Calculated properties

1. TaRh7 (Fm-3m), neutral O interstitial, 32-atom cell: DFT (r2SCAN) largest displacement of a host atom 0.273 Å
2. InGaAs2 (R3), neutral As interstitial, 32-atom cell: DFT (r2SCAN) largest displacement of a host atom 0.829 Å
3. rhombohedral CsNaPb2Br6 (R3, no. 146), neutral V_Pb (site 2 of 2), 40-atom supercell: DFT (r2SCAN) largest displacement of a host atom 0.853 Å
4. triclinic AuSb2F12 (P-1, no. 2), neutral H_i, 30-atom supercell: rVV10 largest displacement of a host atom 0.558 Å
5. Sr3Au4Cu2 (C2/m), neutral O interstitial, 27-atom cell: DFT (r2SCAN) largest displacement of a host atom 0.368 Å
6. monoclinic In3Al2NP4 (Cm, no. 8), neutral In_i, 30-atom supercell: DFT (r2SCAN) largest displacement of a host atom 1.674 Å
7. monoclinic K2CdSnS4 (C2, no. 5), neutral K_i, 32-atom supercell: hybrid DFT (HSE06) largest displacement of a host atom 0.903 Å
8. FePt3 (P63/mmc), neutral H interstitial, 24-atom cell: DFT (r2SCAN) largest displacement of a host atom 0.097 Å